First-principles data

Compound	Space group	System	Method	Remark	e²qQ/h for ⁶⁹Ga [MHz]	Local spin population from Voronoi analysis [electrons]
monoclinic gallium sesquioxide	-	O_i center, charge -1, spin 1/2, about Ci symmetry, nucleus: Ga with 5 O at 1.86 to 2.00 Å, 2.0 Å from the atom with the most spin, mean of 2 alike	DD-PBE0 on HSE06 geometries	this charge is never the stable one	-18.5	-0.009
wurtzite GaN	P63mc	Cr on Ga's site, charge 0, spin 3/2, about C1 symmetry, nucleus: Ga with 4 N at 1.95 to 1.96 Å, 3.2 Å from the atom with the most spin, mean of 2 alike	PBEsol on HSE06 geometries	-	2.94	0.012